formula & functional & remark & result \\
\hline
P21/m PbTi3O7(001)/P41212 TeO2(110) heterojunction & r2SCAN+rVV10 with HSE06 band edges & - & valence band offset of PbTi3O7 with respect to TeO2 -0.12 eV; conduction band offset of PbTi3O7 with respect to TeO2 -0.96 eV \\
F-43m AlAs(100) on P-4m2 Ga2AsP(001) [zincblende (100)], fit 4 & r2SCAN+rVV10 with HSE06 band edges & not checked against measurements & valence band offset of AlAs with respect to Ga2AsP -0.39 eV; conduction band offset of AlAs with respect to Ga2AsP -0.17 eV \\
F-43m InP(100)/P-4m2 AlGaAs2(001) [zincblende (100)] heterojunction, fit 4 & r2SCAN+rVV10 with HSE06 band edges & not checked against measurements & valence band offset of InP with respect to AlGaAs2 -0.24 eV; conduction band offset of InP with respect to AlGaAs2 -0.60 eV \\
R-3m Bi2Se3(0001) on P-6m2 GaSe(0001) & r2SCAN+rVV10 with HSE06 band edges & - & valence band offset of Bi2Se3 with respect to GaSe -0.30 eV \\
P2/c YTaO4(001)/Fm-3m CdF2(110) heterojunction & r2SCAN+rVV10 with HSE06 band edges & - & valence band offset of YTaO4 with respect to CdF2 2.00 eV; conduction band offset of YTaO4 with respect to CdF2 2.41 eV \\
F-43m AlP(110)/Fd-3m Ge(110) heterojunction & r2SCAN+rVV10 with HSE06 band edges & - & valence band offset of AlP with respect to Ge -1.96 eV; conduction band offset of AlP with respect to Ge -0.37 eV \\
F-43m AlAs(110)/I-42d ZnSiAs2(110) heterojunction, fit 3 & r2SCAN+rVV10 & this method missed its lab check & valence band offset of AlAs with respect to ZnSiAs2 -0.32 eV; conduction band offset of AlAs with respect to ZnSiAs2 0.03 eV \\
P4/nbm BaAl2Te4(100)/P63mc CdSe(10-10) heterojunction & r2SCAN+rVV10 with HSE06 band edges & - & valence band offset of BaAl2Te4 with respect to CdSe 0.14 eV; conduction band offset of BaAl2Te4 with respect to CdSe 0.70 eV \\
Fm-3m SrSe(100)/P63/mmc MoSe2(0001) heterojunction & r2SCAN+rVV10 with HSE06 band edges & - & valence band offset of SrSe with respect to MoSe2 0.34 eV; conduction band offset of SrSe with respect to MoSe2 1.88 eV \\
I-42d CdSnAs2(110)/P-4m2 AlInAs2(100) [zincblende (110)] heterojunction & r2SCAN+rVV10 with dielectric-dependent hybrid r2SCAN band edges & not checked against measurements & valence band offset of CdSnAs2 with respect to AlInAs2 0.31 eV; conduction band offset of CdSnAs2 with respect to AlInAs2 -1.09 eV \\
P21/m HfS3(001) on F-43m BeTe(110) & r2SCAN+rVV10 with HSE06 band edges & - & valence band offset of HfS3 with respect to BeTe -0.95 eV; conduction band offset of HfS3 with respect to BeTe -1.39 eV \\
I-42d MgSiAs2(001)/P-4m2 InGaP2(001) [zincblende (100)] heterojunction, fit 3 & r2SCAN+rVV10 with HSE06 band edges & not checked against measurements & valence band offset of MgSiAs2 with respect to InGaP2 0.09 eV; conduction band offset of MgSiAs2 with respect to InGaP2 0.06 eV \\
R-3 La4Ti3O12(01-12)/C2/m Ga2O3(100) heterojunction & r2SCAN+rVV10 with HSE06 band edges & - & valence band offset of La4Ti3O12 with respect to Ga2O3 0.54 eV; conduction band offset of La4Ti3O12 with respect to Ga2O3 0.87 eV \\
I-42d ZnSiAs2(100) on I-42d MgGeP2(100), fit 2 & r2SCAN+rVV10 & not checked against measurements & valence band offset of ZnSiAs2 with respect to MgGeP2 0.67 eV; conduction band offset of ZnSiAs2 with respect to MgGeP2 0.31 eV \\
Pca21 ZrO2(100)/I4/mmm Ba2ZrS4(001) heterojunction & r2SCAN+rVV10 with HSE06 band edges & - & valence band offset of ZrO2 with respect to Ba2ZrS4 -2.02 eV; conduction band offset of ZrO2 with respect to Ba2ZrS4 2.12 eV \\
P42/mnm MnO2(100)/Fm-3m RbF(100) heterojunction & r2SCAN+rVV10 with HSE06 band edges & - & valence band offset of MnO2 with respect to RbF -0.48 eV; conduction band offset of MnO2 with respect to RbF -6.45 eV \\
I4/mmm Rb2HgO2(001)/F-43m BAs(110) heterojunction & r2SCAN+rVV10 with HSE06 band edges & - & valence band offset of Rb2HgO2 with respect to BAs 0.02 eV; conduction band offset of Rb2HgO2 with respect to BAs 1.66 eV \\
I-42d AgGaSe2(101) on I-42d MgSiAs2(101), fit 2 & r2SCAN+rVV10 with HSE06 band edges & this method missed its lab check & valence band offset of AgGaSe2 with respect to MgSiAs2 -0.79 eV; conduction band offset of AgGaSe2 with respect to MgSiAs2 -1.16 eV \\
P-3c1 Mg4Nb2O9(0001)/P42/nmc ZrO2(001) heterojunction & r2SCAN+rVV10 with HSE06 band edges & - & valence band offset of Mg4Nb2O9 with respect to ZrO2 1.39 eV; conduction band offset of Mg4Nb2O9 with respect to ZrO2 0.95 eV \\
P63/mmc WS2(0001)/F-43m SiGe(110) heterojunction & r2SCAN+rVV10 with HSE06 band edges & - & valence band offset of WS2 with respect to SiGe -0.28 eV; conduction band offset of WS2 with respect to SiGe 0.22 eV \\
Pnma GdGaO3(110)/I41/amd NbBO4(110) heterojunction & r2SCAN+rVV10 with HSE06 band edges & 4f levels left out & valence band offset of GdGaO3 with respect to NbBO4 0.19 eV; conduction band offset of GdGaO3 with respect to NbBO4 1.71 eV \\
P-4m2 InGaSb2(100) [zincblende (110)]/F-43m CdSe(110) heterojunction & HSE06 hybrid DFT & not checked against measurements & valence band offset of InGaSb2 with respect to CdSe 1.55 eV; conduction band offset of InGaSb2 with respect to CdSe 0.28 eV \\
I-42d MgGeP2(110)/P-4m2 Si3Ge(112) [diamond structure (110)] heterojunction & r2SCAN+rVV10 with HSE06 band edges & not checked against measurements & valence band offset of MgGeP2 with respect to Si3Ge -0.99 eV; conduction band offset of MgGeP2 with respect to Si3Ge 0.27 eV \\
I-42d MgGeAs2(110)/Ia-3 La2O3(110) heterojunction & r2SCAN+rVV10 with HSE06 band edges & - & valence band offset of MgGeAs2 with respect to La2O3 2.45 eV; conduction band offset of MgGeAs2 with respect to La2O3 -0.94 eV \\